First-principles data

Formula & Theory & Remark & Thermochemical threshold energy at 0 K [eV] \\
\hline
gas-phase dissociative electron attachment e⁻ + SnCl4(NMe3) → SnCl3(NMe3) + Cl⁻ & r2SCAN-D4//ωB97X-D3(BJ) & not checked against measurements & -0.31 \\